We ran r²SCAN with HSE06 band edges on a sodium/aluminum phosphide (001) Schottky contact (remark: this method failed a lab check: a barrier's change between two contacts on one III–V crystal; this method failed a lab check: a barrier's change between two nitrides or other such compounds on Si or Ge) and found that its electron barrier is 0.831 eV and its hole barrier is 1.43 eV.
When trigonal hafnium disulfide (0001) on a hexagonal molybdenum ditelluride (0001) substrate is calculated with r²SCAN+rVV10 with HSE06 band edges, the valence offset (film less substrate) is -1.05 eV and the conduction offset (film less substrate) is -0.410 eV.
When an α-Al (111) contact to rhombohedral nickel titanate (0001) is calculated with r²SCAN+rVV10 with HSE06 band edges (remark: this method failed a lab check: a barrier's change between two metals on one substrate), the electron barrier is 0.956 eV and the hole barrier is 3.21 eV.
When Fm-3m BaF2(111) on F-43m ZnS(111)A, fit 2 is calculated with r²SCAN+rVV10 with HSE06 band edges, the valence offset (film less substrate) is -4.22 eV and the conduction offset (film less substrate) is 1.21 eV.
When cubic rubidium fluoride (100)/rhombohedral La4Ti3O12 (10-14) is calculated with r²SCAN+rVV10, the work of separation is 0.635 J/m², the shortest distance across is 2.02 Å and the interface dipole is -2.04 eV.
We ran r²SCAN+rVV10 with HSE06's edges on CoNi3Si8 in P4/mmm (partner: SrTiO3(001)) and found that its Schottky barrier for electrons against SrTiO3(001) by r2SCAN+rVV10 with HSE06's edges is 0.88 eV and its Schottky barrier for holes against SrTiO3(001) by r2SCAN+rVV10 with HSE06's edges is 2.48 eV.
We ran r²SCAN+rVV10 on Pmna PdP2O6(210) on P63/mmc BN(0001) and found that its work of separation is 0.204 J/m², its shortest distance across is 2.62 Å and its interface dipole is 1.02 eV.
When P63/mcm Hf5Ge3(0001) on P63/m Si3N4(0001) is calculated with r²SCAN+rVV10 with HSE06 band edges (remark: this method failed a lab check: a barrier's change between two metals on one substrate), the electron barrier is 3.27 eV and the hole barrier is 2.52 eV.